Simulation summary

When K5CuSb2 (P63/mmc) is calculated with r2SCAN+rVV10, the calculated density is 2.75 g cm⁻³, the energy above the convex hull of competing phases is 18 meV per atom and the cohesion energy is 2.26 eV atom⁻¹. When GeSbTe2 (No. 166) is calculated with DFT-r2SCAN, the cell volume per atom is 28.6 A^3/atom. When Sc3Ti2N5 (R-3m) is calculated with DFT-r2SCAN, the formation enthalpy is -2.09 eV atom⁻¹. We ran DFT-HSE06 on PbHg2F6 (No. 164) and found that its calculated min. direct gap is 3.87 eV.